Mg2In5 (space group C2/c), (201) surface; r2SCAN; work function φ 3.77 eV
NbRhSi (space group Pnma, orthorhombic), (0 0 1) slab; r2SCAN+rVV10; work function φ 4.13 eV
LaNi₂ZnAl₄ (space group Immm, orthorhombic), (0 0 1) slab, no spin; r2SCAN; work function φ 3.10 eV
Sc₂OsIr (space group Fm3̄m, cubic), (3 3 1) slab; PBEsol; work function φ 4.10 eV